{"compound": "cubic Al3InP4", "space_group": "P-43m, cubic", "system": "Sr_{In}, ordered alloy", "method": "DD-RSH-CAM", "remark": "a charge may not be stable; this method missed its lab check", "trap level E_t − E_v (2+/3+) [eV]": 0.09, "trap depth E_c − E_t (2+/3+) [eV]": 2.46}
{"compound": "wurtzite ZnO", "space_group": "P63mc, hexagonal", "system": "Ag_{Zn}-F_{O} associate, charge +1, spin 1/2, about Cs symmetry, nucleus: O with 3 Zn at 1.94 to 1.99 Å and 1 Ag at 2.05 Å, 2.05 Å from the atom with the most spin, mean of 2 alike", "method": "r²SCAN on HSE06 geometries", "remark": "in a test radical the isotropic part was over 25% off the all-electron value", "Fermi contact hyperfine coupling a_iso of ¹⁷O [MHz]": -23.1, "¹⁷O dipolar hyperfine coupling T (A∥ = a_iso + 2T) [MHz]": -22.5}
{"compound": "clean W(110)", "system": "reaction Cl* + AlMe2* → AlMe2Cl (ligand's removal by a reducing agent's fragment; following AlMe2Cl → AlMe2* + Cl*; the grafted Al is bonded to four W of the surface), 1.13 nm² surface cell", "method": "r²SCAN+rVV10", "remark": "the starting surface has a lower form", "TS distance between the Al and Cl atoms that become bonded [Å]": 2.44, "TS bond length r(Al–W), shortest of 4 bonds broken in the reaction [Å]": 2.76, "length of the longest of 4 scissile Al–W bonds in the TS geometry [Å]": 3.59, "TS bond length r(Cl–W), shortest of 3 bonds broken in the reaction [Å]": 2.52, "length of the longest of 3 scissile Cl–W bonds in the TS geometry [Å]": 3.42, "d(C–W) at the TS (bond cleaved) [Å]": 2.52}
{"compound": "the reaction cyclo[CH2CH2CH2CH2CH]* → cyclo[CH2CH2CH2CHCH]* + H* on Si/Ti-terminated C54-TiSi2(131) (axes a < b < c)", "method": "harmonic transition-state theory on RPBE//rev-vdW-DF2", "log10(k_f/s⁻¹) at 200 °C": 9.5, "log10(k_f/s⁻¹) at 300 °C": 10.3, "log10(k_f/s⁻¹) at 400 °C": 11.0, "base-10 logarithm of the per-site reverse rate constant in s⁻¹ at 300 °C and unit coverages": 11.0}
{"compound": "rhombohedral AlLaO3", "space_group": "R-3c, rhombohedral", "system": "migration of the F_{O}–Va_{O} pair, path: the lowest for long-range travel, charge +1", "method": "r²SCAN", "remark": "rough, as the host's stress is far from linear; a rival form or path lies close; the pair may not be bound; an unconfirmed saddle; not checked against measurements", "lowest principal value of the elastic dipole difference, saddle point minus orientation-averaged ground state (positive = expansive) [eV]": 1.0, "ΔP_2 (ΔP_1 ≤ ΔP_2 ≤ ΔP_3), principal values of the saddle-point elastic dipole minus the orientation-averaged ground-state dipole, positive = expansive [eV]": 8.8, "ΔP_max, largest principal elastic dipole of the transition state after subtracting the orientation-averaged ground-state dipole (positive for dilatation of the crystal) [eV]": 16.1}
{"compound": "[Pd(C2H3N3)2(H2O)2]²⁺(aq)", "system": "square planar, singlet, ligand bound by 2 ring N, protonated at ring N ×2; ligand, in any protonation state: 1,2,4-triazole", "method": "ωB97M-V/SMD//B3LYP-D4 with no outer waters", "partial charge on Pd from IAO population analysis [e]": 0.98, "mean intrinsic atomic orbital charge per 1,2,4-triazole ligand [e]": 0.34, "mean net charge per inner-sphere water molecule in the intrinsic atomic orbital basis [e]": 0.17, "most positive IAO partial charge among the hydrogen atoms [e]": 0.450}
{"compound": "reaction Ni(CH2CHCH2)Cp(g) + 7/2 AlH3(N(CH3)3)(g) → NiAl3(s) + 1/2 AlCp(g) + 1/2 CpH(g) + 7/2 N(CH3)3(g) + C2H4(g) + 7/2 H2(g) + CH4(g)", "method": "CCSD(T) with measured sublimation enthalpies and rev-vdW-DF2's formation energy of the solid", "reaction enthalpy at 298 K [eV]": -1.83}
{"compound": "RuTi", "space_group": "Pm-3m", "system": "Ir on Ti's site, rich limits set by the pure elements or spontaneous vacancies, ignoring other compounds", "method": "r²SCAN", "remark": "not checked against measurements", "Ir impurity formation energy in the Ru-rich limit, referenced to bulk Ir [eV]": 1.04, "Ir impurity formation energy in the Ti-rich limit, referenced to bulk Ir [eV]": 2.73}
{"compound": "2H-AlN", "system": "Zn_{Al}-Va_{N} associate, charge -1, spin 1/2, about Cs symmetry, nucleus: N with 4 Al at 1.87 to 1.89 Å, 1.88 Å from the atom with the most spin", "method": "HSE06", "¹⁴N isotropic hyperfine coupling constant [MHz]": 21.9, "¹⁴N anisotropic hyperfine constant b (A∥ = a + 2b) [MHz]": 2.22, "¹⁴N quadrupole coupling constant e²qQ/h [MHz]": -0.19, "asymmetry parameter η": 0.48, "∫(ρ↑ − ρ↓) dV over the atom's Voronoi cell [electrons]": 0.049, "s contribution to the site's PAW-sphere spin magnetisation [electrons]": 0.007}
{"compound": "clean Ir(111)", "system": "ordered monolayer of the carboxylic acid C12H24O3 (R-COOH → RCOO* + ½ H2, R = 11-hydroxyundecyl), coverage 5.24 molecules nm⁻², 1 per surface cell", "method": "rev-vdW-DF2", "remark": "this kind of calculation missed its lab check", "coating thickness t (highest atom of the surface before coating to highest atom of the monolayer, H ignored) [Å]": 15.9}
{"compound": "lone Si ad-atom on Au(111)", "method": "transition-state theory on PBEsol with r²SCAN+rVV10's prefactor", "remark": "the same calculation in r2SCAN+rVV10 missed its lab check on barriers", "per-path rate constant for hopping in the lowest-barrier direction at 25 °C [s⁻¹]": 3e+09, "per-path rate constant for hopping in the lowest-barrier direction at 100 °C [s⁻¹]": 1.3e+10, "per-path rate constant for hopping in the lowest-barrier direction at 250 °C [s⁻¹]": 7.4e+10, "per-path rate constant for hopping in the lowest-barrier direction at 400 °C [s⁻¹]": 1.9e+11}
{"compound": "orthorhombic HfSi2", "space_group": "Cmcm, orthorhombic", "system": "free-standing (010) slab, 0.97 nm thick,, 6-atomic-layer slab, Si-terminated on both sides, unrelaxed spacing of 2.10 Å to the subsurface Hf layer", "method": "RPBE on rescaled r²SCAN geometries", "remark": "not checked against measurements", "excess energy with respect to bulk at 0 K with diamond-cubic silicon as the reference for surplus atoms [eV/atom]": 0.360, "excess energy per unit nominal surface area at 0 K with diamond-structure silicon as the reference for surplus atoms [J/m^2]": 1.70}
{"compound": "orthorhombic ZrSi2", "space_group": "Cmcm, orthorhombic", "system": "gold diffusion by exchange with a vacancy, on Zr's site, paired with a Zr vacancy, axes c < a < b", "method": "optB86b-vdW on r²SCAN geometries", "remark": "the same calculation in r2SCAN missed its lab check", "E_a for diffusion at constant c_v [eV]": 3.42}
{"compound": "bare (110) face of NiAl", "system": "W atom (bonded to O and 4 Cl, and to Ni of the surface) of intact adsorbed WOCl4, coverage 1.08 × 10¹⁴ cm⁻²", "method": "RPBE ΔSCF on r²SCAN+rVV10 geometries", "remark": "its lab check passed, but had no case like this; partly dissociated, with a bond stretched by over 18%; its calibration, in a metal, may not carry over; less sure for a transition metal in a compound", "W 4f7/2 core-level binding energy (CLBE, Fermi-level reference, aligned to one measured peak) [eV]": 32.76}
{"compound": "wurtzite AlN co-doped with Be (12.5% of cation sites) and Hf (12.5% of cation sites)", "system": "cell relaxed to zero stress, single Al36Be6Hf6N48 SQS, all units switched together via the layered hexagonal phase", "method": "LDA", "remark": "the same calculation in r2SCAN+rVV10 missed its lab check; real films switch at far lower fields", "intrinsic coercive field from max. dE/dP along the path, forward switching [MV/cm]": 16.8, "E_c,int from the path's maximum slope, backward direction [MV/cm]": 17.0}
{"compound": "Co(acac)3* on the Co(0001) surface", "system": "acac: acetylacetonate", "method": "detailed balance with unit sticking on optB88-vdW//rev-vdW-DF2", "remark": "the same calculation in rev-vdW-DF2 missed its lab check on binding energies", "log10 of the rate constant for desorption in s⁻¹ at 200 °C": -6.7, "log10 of the rate constant for desorption in s⁻¹ at 300 °C": -1.8, "log10 of the rate constant for desorption in s⁻¹ at 400 °C": 1.6}
{"compound": "SiO2(101) (α-cristobalite, 4.9 single silanols/nm²)", "system": "band of the O-H stretch of weakly hydrogen-bonded OH bonded to Si (the higher in wavenumber of 2 such; 3 modes per cell) at the reacting site before the step O-HfCl3* + Me2NNH2 → O-HfCl2(NHNMe2)* + HCl (earlier: HfCl4 binds at O-H and loses Cl as HCl), cell area 1.6 nm²", "method": "PBEsol", "remark": "not checked against measurements; rough, from few k-points", "total in-plane IR intensity per cell (both components added) [km/mol]": 1100}
{"compound": "Ru(PF3)5* → Ru(PF3)4* + PF3* on Ru(0001) with 1.9 PF3/nm² preadsorbed", "system": "surface cell area 1.59 nm²", "method": "r²SCAN+rVV10//rev-vdW-DF2", "remark": "the same calculation in rev-vdW-DF2 missed its lab check on clean surfaces' barriers; any barrier to entering the layer is left out; the saddle is mainly another motion than the bond's breaking; further bonds break past the saddle", "E_a,app (from the gas-phase reactant) [eV]": -0.89}
{"compound": "short-circuited Ir(111)/wurtzite Al0.67Sc0.33N(0001)/Ir(111) capacitor", "system": "8 cation planes thick, ordered alloy with zigzag chains of the rarer cation, fcc Ir strained to fit the film, abrupt single-domain model, polarized from bottom to top, with one N moved from the film's outermost layer into the electrode at the bottom interface, one per 55 Å², neutral cell, planes counted from the interface that the polarization points away from", "method": "r²SCAN+rVV10", "remark": "not checked against measurements", "avg. cation Bader charge, cation plane no. 1 [e]": 2.18, "avg. cation Bader charge, cation plane no. 2 [e]": 2.23, "avg. cation Bader charge, cation plane no. 3 [e]": 2.23, "avg. cation Bader charge, cation plane no. 4 [e]": 2.22, "avg. cation Bader charge, cation plane no. 5 [e]": 2.23, "avg. cation Bader charge, cation plane no. 6 [e]": 2.23}
{"compound": "[Cd(C2H3O2)(OH)(H2O)3]⁰(aq)", "system": "distorted trigonal bipyramidal, singlet, ligand bound by 1 carboxyl O; ligand, in any protonation state: acetate", "method": "ωB97M-V/SMD//B3LYP-D4 with no outer waters", "partial charge on Cd from IAO population analysis [e]": 1.55, "IAO charge on the acetate ligand [e]": -0.78, "mean net charge per inner-sphere water molecule in the intrinsic atomic orbital basis [e]": 0.02, "net IAO charge on coordinated hydroxide [e]": -0.82, "most positive IAO partial charge among the hydrogen atoms [e]": 0.430}
{"compound": "4H-SiC", "system": "Ta_{C}, 4H, C(k) site, charge state +2, 1 unpaired electron, off-center Ta, free-carrier scattering neglected, defect concentration 1×10²⁰ cm⁻³, directionally averaged", "method": "r²SCAN + T-matrix and Boltzmann transport", "remark": "this method missed its lab check on dopants that give free carriers; leaves out scattering by the defect's spin or reorientation", "phonon thermal conductivity at 300 K with the defect's mass mismatch but unchanged force constants [W/m-K]": 134}
{"compound": "aqueous cleavage of the Si-O bond of SiF-O at a bridgehead of the cage Si(OSiH2O)3SiH (a cluster model of SiO2) by H3PO4", "system": "associative pathway, 3 additional explicit waters, etchant concentration 1 mol/L", "method": "PBE0-D3(BJ)/SMD//B3LYP-D4", "remark": "this method missed its lab check", "maximum Gibbs energy rise from the reactants or any minimum to a later transition state at 25 °C [kJ/mol]": 61.3, "common logarithm of the transition-state theory (TST) rate per bond per second in 1 molar etchant at 25 °C": 2.1}
{"compound": "acid hydrolysis of the Sn–O bond in the SnO2 cluster model SnF3-OSn(OH)3 by aqueous H3O⁺", "system": "3 additional explicit water molecules, 1 M etchant, hydrolysis", "method": "r²SCAN-D4/SMD//B3LYP-D4", "remark": "this method missed its lab check; the metal has fewer neighbors than in many solids, so may react far more easily than its film; the metal may hold too few waters; ωB97M-V's barriers on metals are below measured ones; forms with a further bridge, which can be much lower, were left out", "maximum Gibbs energy rise from the reactants or any minimum to a later transition state at 25 °C [kJ/mol]": 63.6, "common logarithm of the transition-state theory (TST) rate per bond per second in 1 molar etchant at 25 °C": 1.7}
{"compound": "ZrSiO4 with an amorphous structure", "system": "reaction Si-O + NH3 → Si-NH2 + H-O of one molecule with one Si-O bond, for cleavage of one 1.68 Å bond chosen for its low final-state energy, with attack on Si bound to 4 O and the leaving O bridging 1 Si and 2 Zr at 101° and 129° to the cleaved bond", "method": "r²SCAN+rVV10", "remark": "not checked against measurements; a learned potential made the glass; other bonds change too; the search is unsure in glasses with a metal", "reactant complex energy with respect to the isolated molecule and the empty glass [eV]": -1.24}